compound, symmetry, case, method, result
2H-vanadium(IV) sulfide, -, orbitals: S V, r2SCAN+rVV10, E_exf 21.7 meV/Å²; proportion of sulfur s states at the top of the valence band of a free-standing single layer 1 %; proportion of sulfur p states at the top of the valence band of a free-standing single layer 23 %; proportion of vanadium s states at the top of the valence band of a free-standing single layer 0.00 %; proportion of vanadium d states at the valence-band edge of an isolated monolayer 74 %; proportion of sulfur s states at the bottom of the conduction band of a free-standing single layer 0.00 %
NbSe₂Br₂, P-1, -, r2SCAN+rVV10, E_exf 15.0 meV/Å²
CrHfTe₄, P2/m, -, r2SCAN+rVV10, E_exf 20.64 meV/Å²
Y₂MoTe₃O₁₂, Pnma, -, r2SCAN+rVV10, E_exf 38.6 meV/Å²; exfoliation energy per unit area without the van der Waals term 19.3 meV/Å²